With HISS, we obtain for a Mn_{Pd} center (12-fold site) in AgPd₅Se (P4/mmm) (1 in 20) a total spin magnetic moment of the cell of 5.199 Bohr magnetons and a maximum spin magnetic moment on a single atom of 4.656 Bohr magnetons.
With GGA-PBEsol, we obtain for U3Sb4 (I-43d) (remark: doubtful: the moment doesn't fit the electron count, so bands are partly filled on this k-mesh) a maximum spin magnetic moment on a single atom of 1.843 Bohr magnetons. In the lab, it shows an ordered moment of 1.72 μB (Th3P4 type, for U, U1-4 sites, net moment along [001]).
With PET-OMat-S (machine-learned potential), we obtain for Ni₆HfGe₆(101̄1) (P6/mmm) (7.6 Å film) a surface energy of 1.12 J/m2.
With HSE, we obtain for a Nb_{Ta} center (next to 13 Ta and 1 Te) in a sheet of Ta₅Te₂ (1 in 20) a work function φ of 3.77 eV.